Calculated properties

rhombohedral YSc2N (yttrium scandium nitride) [R-3m, rhombohedral], (11-20) face, 9.7-Å-thick slab by DFT-r2SCAN => surface energy per unit area 1.3 J/m2
tetragonal YScAs (yttrium scandium arsenide) [P4/nmm, tetragonal], (1 0 0) face, 6.1-Å-thick slab by DFT-HSE06 (remark: doubtful: it includes the strain energy of another functional's geometry) => surface energy per unit area 1.2 J/m2
WCr [Pm-3m], (110) surface, 10.6 Å film by DFT (LDA) (remark: doubtful: it includes the strain energy of another functional's geometry) => surface energy per unit area 3.6 J/m2
tetragonal intermetallic Ta7Mo [I4/mmm, tetragonal], (1 0 0) face, 11.5-Å-thick slab by DFT-HSE06 (remark: doubtful: it includes the strain energy of another functional's geometry) => surface energy per unit area 2.7 J/m2
rhombohedral intermetallic RuPt2Au [R-3m, rhombohedral], (11-20) face, 6.9-Å-thick slab by SOGGA (remark: doubtful: it includes the strain energy of another functional's geometry) => surface energy per unit area 2.4 J/m2
FePd2Au [P4/mmm], (110) surface, 3.9 Å film by DFT-r2SCAN => surface energy per unit area 1.6 J/m2
hexagonal intermetallic LaYNi4Sn2 [P-6m2, hexagonal], (11-20) face, 10.9-Å-thick slab by DFT-PBEsol => surface energy per unit area 1.4 J/m2
rhombohedral Ti3AgS6 (titanium silver sulfide) [R-3, rhombohedral], (11-20) face, 5.8-Å-thick slab by DFT-r2SCAN => surface energy per unit area 0.6 J/m2
monoclinic intermetallic NbW4 [C2/m, monoclinic], (1 0 0) face, 13.0-Å-thick slab by HSE03 (remark: doubtful: it includes the strain energy of another functional's geometry) => surface energy per unit area 3.8 J/m2
orthorhombic Na2AuCoO4 (sodium gold cobalt oxide) [Amm2, orthorhombic], (0 1 0) face, 9.0-Å-thick slab by DFT-PBEsol (remark: not the ground state) => surface energy per unit area 0.2 J/m2
NbW2AlN4 [P3m1], (11-20) surface, 7.5 Å film by r2SCAN+SOC (remark: doubtful: it includes the strain energy of another functional's geometry) => surface energy per unit area 1.4 J/m2
MgPd5Ag4 [P4/mmm], (101) surface, 6.2 Å film by DFT-PBEsol => surface energy per unit area 1.6 J/m2